{"formula": "CF3 on O-precovered Rh(111) (6.0 O/nm²)", "case": "A = 1.01 nm²", "xc": "rev-vdW-DF2", "remark": "this method missed its lab check on clean surfaces", "formation energy E_f with respect to gaseous HF, CH4 and H2 [eV]": 2.23, "adsorption energy relative to that on the clean surface (positive = destabilized) [eV]": 0.13}
{"formula": "the gas-phase dissociation AuMe(N2) → AuMe + N2", "xc": "r²SCAN-D4//ωB97X-D3(BJ)", "remark": "not checked against measurements", "bond dissociation energy at 0 K [eV]": 0.74}
{"formula": "amorphous In-Ga-Zn oxide (In:Ga:Zn = 4:1:1)", "case": "nearest metal to an H on metal at an O vacancy holding two H (charge 0)", "xc": "LAK on r²SCAN geometries", "remark": "such values missed their lab check, which had only other elements; a learned potential made the glass; most sites include a lasting rearrangement of the glass", "average absolute ¹¹⁵In quadrupole coupling constant C_Q over 5 sites occupied by In [MHz]": 194, "lower end of the range of ¹¹⁵In C_Q magnitudes at 5 indium sites [MHz]": 75, "largest absolute ¹¹⁵In quadrupole coupling constant C_Q among 5 sites where the atom is In [MHz]": 256, "standard deviation (1σ) of the magnitude of the ¹¹⁵In quadrupolar coupling constant C_Q over 5 In sites [MHz]": 70}
{"formula": "indium and tantalum co-doped o-HfO2 (Pbcn), dopant contents 12.5% In and 12.5% Ta of cation sites", "case": "fully relaxed Hf24In4Ta4O64 supercell, one special quasi-random structure", "xc": "PBEsol", "remark": "not checked against measurements", "energy relative to the polar orthorhombic Pca2_1 phase [meV per formula unit]": 21.2}